Calculated properties

Within optB86b-vdW on r2SCAN geometries, Si-site vanadium in zirconium silicide ZrSi2 (Cmcm) (the lowest of the inequivalent sites, rich limits set by the pure elements or spontaneous vacancies, ignoring other compounds) (remark: not checked against measurements) is found to have a defect formation energy of dissolved V, Zr-rich chemical potentials, bulk V reference of 0.24 eV and a defect formation energy of dissolved V, Si-rich chemical potentials, bulk V reference of 1.24 eV.
One CO2 molecule in non-crystalline GeSe2 (at one cell's lowest site, centred 3.15 Å from the nearest atom of the undisturbed glass, closest contact C to Se 3.34 Å) was studied in PBE0-D3(BJ) on r2SCAN+rVV10 geometries (remark: not checked against measurements; a learned potential made the glass), where its insertion energy (from the gas phase, negative when bound) equals -0.35 eV.
Ar trapped at a vacancy of Ir in IrAl (Pm-3m) (Ar next to 8 Al and 6 Ir, including the vacancy's formation, Ar taken from Ar gas, removed Ir referred to the pure element) was studied in PBEsol on rescaled r2SCAN geometries (remark: not checked against measurements; the real crystal is probably full of vacancies, unlike this ideal one), where its dissolution energy neglecting zero-point vibrations equals 7.85 eV and its energy of solution corrected for zero-point vibrations using r2SCAN frequencies equals 7.89 eV.
W-site Cd in tungsten nitride WN (Pm-3m) (rich limits set by the pure elements or spontaneous vacancies, ignoring other compounds) was studied in RPBE on r2SCAN geometries (remark: not checked against measurements), where its defect formation energy of dissolved Cd, W-rich chemical potentials, bulk Cd reference equals 4.24 eV and its defect formation energy of dissolved Cd, N-rich chemical potentials, bulk Cd reference equals 3.77 eV.
Within PBEsol on rescaled r2SCAN geometries, Ar at an interstitial site in nickel silicide Ni3Si (Pm-3m) (most stable site, Ar taken from Ar gas) (remark: not checked against measurements; the lowest interstitial has a host atom off its site, which may take a high barrier to reach; in the undisturbed crystal it would dissolve less, bind to vacancies more strongly and perhaps move faster; the small cell strains the interstitial, raising its energy) is found to have a dissolution energy neglecting zero-point vibrations of 11.59 eV and an energy of solution corrected for zero-point vibrations using r2SCAN frequencies of 11.63 eV.
Within RPBE on rescaled r2SCAN geometries, Br trapped at a vacancy of Al in Ni3Al (Pm-3m) (Br next to 12 Ni, including the vacancy's formation, Br taken from Br2 gas, removed Al referred to the pure element) (remark: not checked against measurements; run without spin, though r2SCAN would give the crystal moments) is found to have a dissolution energy neglecting zero-point vibrations of 4.27 eV and an energy of solution corrected for zero-point vibrations using r2SCAN frequencies of 4.28 eV.
Within PBEsol on r2SCAN geometries, Ir at an interstitial site in molybdenum phosphide MoP (P-6m2) (remark: not checked against measurements) is found to have an E_sol(Ir) vs. bulk Ir of 5.66 eV.
Si-site Ca in rhodium silicide RhSi (Pnma) was studied in PBEsol on r2SCAN geometries (remark: not checked against measurements), where its solution energy of Ca relative to bulk Ca and bulk Si equals 2.86 eV.
Ru-site Ga in intermetallic RuAl (Pm-3m) was studied in PBEsol on r2SCAN geometries (remark: not checked against measurements), where its solution energy of Ga relative to bulk Ga and bulk Ru equals 0.40 eV.
Within PBE0-D3(BJ) on r2SCAN+rVV10 geometries, one triplet O2 molecule in non-crystalline Ga2O3 (at one cell's lowest site, centred 2.13 Å from the nearest atom of the undisturbed glass, closest contact O to O 2.50 Å) (remark: not checked against measurements; a learned potential made the glass; bonds of the glass change; the search can miss sites where the gas takes an electron or reacts) is found to have an insertion energy (from the gas phase, negative when bound) of 0.89 eV.
Within optB86b-vdW on r2SCAN geometries, Ni-site Sb in nickel silicide Ni2Si (Pnma) (the lowest of the inequivalent sites, rich limits set by the pure elements or spontaneous vacancies, ignoring other compounds) (remark: not checked against measurements) is found to have a defect formation energy of dissolved Sb, Ni-rich chemical potentials, bulk Sb reference of 4.18 eV and a defect formation energy of dissolved Sb, Si-rich chemical potentials, bulk Sb reference of 3.38 eV.
One Xe atom in amorphous TiSi2O6 (at one cell's lowest site, centred 3.24 Å from the nearest atom of the undisturbed glass, closest contact Xe to O 3.39 Å) was studied in r2SCAN+rVV10 (remark: not checked against measurements; a learned potential made the glass; bonds of the glass change), where its insertion energy (from the gas phase, negative when bound) equals -0.34 eV and its zero-point energy correction to the solution energy equals 0.01 eV.